Calculated properties

PBEsol on rescaled r²SCAN geometries predicts that cubic tantalum carbide (TaC) (Fm3̄m, #225) has a Fermi-level density of states D(EF) of the bulk crystal of 0.309 states/(eV atom). PBEsol on HSE06 geometries gives the Ca_Hf-N_O complex in baddeleyite-type HfO₂ (charge -2, spin 1/2, on the O site with 4 Hf at a mean 2.20 Å, about C1 symmetry, nucleus: N with 3 Hf at 2.14 to 2.19 Å and 1 Ca at 2.48 Å, part of the defect and with the most spin) a ¹⁴N Fermi contact hyperfine constant of 14.5 MHz, a ¹⁴N anisotropic hyperfine constant b (A∥ = a + 2b) of 33.0 MHz, a ¹⁴N nuclear quadrupole coupling constant of 5.45 MHz and a net unpaired spin inside the atomic Voronoi polyhedron of 0.745 electrons. DFT-HSE06 gives the Ni_Al defect in tetragonal gallium aluminum antimonide (GaAlSb₂) (P4̄m2, #115) (an ordered alloy) (remark: may be too deep; a charge may not be stable; this method missed its lab check on levels) a 0–0 transition energy for hole capture starting from charge state -2 of 0.85 eV. harmonic transition-state theory on RPBE//rev-vdW-DF2 predicts that Si₂H₆* → 2 SiH₃* on Cl-precovered Mo(321) (7.2 Cl/nm²) (1.11 nm² cell) (remark: the layer rearranges into a higher form than its reference, and a lower one may exist; only an estimate, as no saddle converged) has a log10 of the site-normalized backward rate constant in s⁻¹ at unit coverages, 300 °C of -13.4 and a log10 of the reactive sticking coefficient at 300 °C, neglecting site blocking by the layer of -13.6. LC-ωPBE-D3(BJ)/SMD//B3LYP-D4 with no outer waters predicts that the aqueous conversion of [Ti(NH2OH)(H2O)5]³⁺ (octahedral, doublet, ligand bound by 1 O on N, protonated at amine N) to [Ti(NH2OH)(H2O)6]³⁺ (capped trigonal prismatic, doublet, ligand bound by 1 O on N, protonated at amine N) (balanced by liquid water; ligand, in any protonation state: hydroxylamine) (remark: not checked against measurements) has a change in standard Gibbs free energy at 25 °C of 29.8 kJ mol⁻¹. r²SCAN+rVV10 gives the reaction O-ZnCl* + H2O → O-Zn(OH)* + HCl (co-reactant's ligand exchange; following O-H* + ZnCl2 → O-ZnCl* + HCl; the grafted Zn is bonded to one O and two OH of the surface) on β-phase Ga₂O₃(010) surface after hydroxylation, with areal densities of 5.8 nm⁻² for terminal OH and 5.8 nm⁻² for bridging OH (1.37 nm² cell) (remark: the reference surface relaxed to a lower form) a R(H-Cl) in the transition-state geometry, new bond of 1.42 Å, a R(Zn-O) in the transition-state geometry, new bond of 1.94 Å, a R(O-H) in the transition-state geometry, bond broken of 1.38 Å, a R(Zn-Cl) in the transition-state geometry, bond broken of 4.47 Å and a lower bound on the magnitude of the imaginary frequency at the transition state of 54 cm-1. HSE06 on r²SCAN+rVV10 geometries gives ZrSSe (S/Zr/Se, bottom to top) atop monolayer SnS₂, AbC AcB stacking (sites lettered from the bottom, anions in capitals, strained to a common lattice) (remark: not checked against measurements) a Γ-point valence band edge referenced to the upper vacuum level of -6.375 eV, a layer-resolved VBM weight (layer 1, numbered bottom to top) of 0.00 %, a layer-resolved VBM weight (layer 2, numbered bottom to top) of 100 %, a vacuum-aligned CBM at M (top-side vacuum reference) of -5.178 eV, a fraction of the CBM probability density in layer 1 from the bottom of 38 % and a fraction of the CBM probability density in layer 2 from the bottom of 62 %. LDA on r²SCAN+rVV10 geometries predicts that a shorted capacitor of polar (Pca21) Hf0.5Zr0.5O2 (001) between W(110) electrodes (8 cation planes thick, ordered alloy, bcc W strained to fit the film, abrupt single-domain model, polarization counted from cubic fluorite, with 1/2 O removed and 1/2 F added for each outermost cation at its top interface, at the bottom electrode) (remark: the same calculation in r2SCAN+rVV10 missed its lab check; includes any change in the interface's bonding) has a change in electron Schottky barrier height on polarization reversal (P away from minus toward the electrode) of -0.42 eV. DFT-HSE06 gives Ca on Hf's site in 1T-HfS2 (P-3m1) (remark: a further charge may be stable) a maximum stable charge state, q_max of 0.00 e and a minimum stable charge state of -2 e. DFT-HSE06 predicts that Sb on In's site in InAl3P4 (P-43m) (an ordered alloy) (remark: a charge may not be stable; the host's gap may be too narrow) has a (0/-1) defect level above the top of the valence band of 2.32 eV and a (0/-1) defect level below the bottom of the conduction band of 0.08 eV. r²SCAN-D4/SMD//B3LYP-D4 gives the HCl-assisted H₂O₂ oxidation of the Si-Si bond of the Si model cluster SiH(SiH₃)₂-SiH₃ in aqueous solution (3 further explicit waters, etchant at 1 mol/L, its parts already together, one-step oxidation) (remark: this method missed its lab check; another saddle is lower in this method) a lg(k/s⁻¹) per bond from Eyring theory at 25 °C and c(preassociated etchant) = 1 mol/L of -4.0. PBEsol on HSE06 geometries predicts that Al on Zr's site next to N on O's site in monoclinic ZrO2 (P21/c) (charge +3, spin 1/2, on the O site with 3 Zr at a mean 2.09 Å, about C1 symmetry, nucleus: Zr with 7 O at 2.03 to 2.40 Å, 3.38 Å from the atom with the most spin) (remark: the isotropic part is numerically unsure by about 3 MHz; the isotropic part lacks core polarization) has an isotropic component of the ⁹¹Zr hyperfine tensor of -5.42 MHz. DD-PBE0 on HSE06 geometries predicts that a vanadium substitutional on Al in alpha-Al₂O₃ (R3̄c, #167) (charge -1, spin 3/2, about C3 symmetry, nucleus: V with 6 O at 2.03 to 2.08 Å, part of the defect and with the most spin) (remark: transition-metal guests' couplings missed their lab check; the orbital term is left out, and may be large) has an A_iso(⁵¹V) of -137 MHz and an axial anisotropy (A∥ − A_iso)/2 of the ⁵¹V hyperfine tensor of 1.06 MHz. DFT-HSE06 predicts that a C vacancy near the interface of SiO₂ on the polar faces of 4H-SiC (model 3) (3.2 Å into the 4H-SiC from interface 2, the C face, (000-1), of 4H-SiC against SiO2, at a site bonded to 4 Si) (remark: one site in one model; the carrier is trapped on other atoms nearby; involves a charge that breaks a bond of the interface's own; this method missed its lab check) has an isotropic C1̄3 hyperfine parameter of the atom with the largest spin population, charge -1 of 65.0 MHz. RPBE//rev-vdW-DF2 predicts that the elementary step CH₃CH(CH₃)OH* → CH₃CH(CH₂)OH* + H* over Ru(0001) in the presence of 1.3 adsorbed PhEt molecules per nm² (1.59 nm² cell, PhEt: ethylbenzene) (remark: the reactant is unbound in this method, so this means little) has a forward barrier Ea,fwd, referenced to the adsorbed reactant of 0.96 eV. DFT-r2SCAN predicts that the O_C-v_C complex in 4H-SiC (on the hexagonal site of C and the quasi-cubic site of C, net spin 1 μB at charge +3 and 0 μB at charge +2) (remark: one charge is never the lowest (negative U); the pair isn't bound at some charges; one charge would lose its carrier to a band) has a ΔQ (+3/+2) of 1.33 amu^½ Å and a largest atomic displacement between the +3 and +2 charge states of 0.15 Å.